Calculated properties

| Crystal | Symmetry | Case | Theory | Remark | Result |
|---|---|---|---|---|---|
| α-Al2O3 | R-3c | point defect P_Al, spin magnetic moments of 1 and 0 μB in charge states +1 and 0, respectively | r2SCAN | one charge is never the lowest (negative U); this method missed its lab check | transition level above valence band (+1/0) 3.68 eV; transition level below conduction band (+1/0) 3.47 eV |
| wurtzite AlN | P63mc | Se on N's site, in its lowest form at each charge | HSE06 | not checked against measurements | transition level above valence band (+1/0) 5.20 eV; pressure coefficient of the transition level's height above the valence band (+1/0) 15 meV/GPa; pressure coefficient of the transition level's depth below the conduction band (+1/0) 29 meV/GPa |
| cubic diamond (C) | - | point defect H_i, most stable geometry for each charge state | HSE06 | - | transition level above valence band (0/-1) 3.95 eV; pressure coefficient of the transition level's height above the valence band (0/-1) 3 meV/GPa; pressure coefficient of the transition level's depth below the conduction band (0/-1) 2 meV/GPa |
| α-Ga2O3 | R-3c | point defect Pb_Ga | DD-RSH-CAM | spin-orbit coupling matters here, and is left out; the host's gap may be too wide; this method missed its lab check | transition level above valence band (+1/-1) 4.53 eV; transition level below conduction band (+1/-1) 1.37 eV |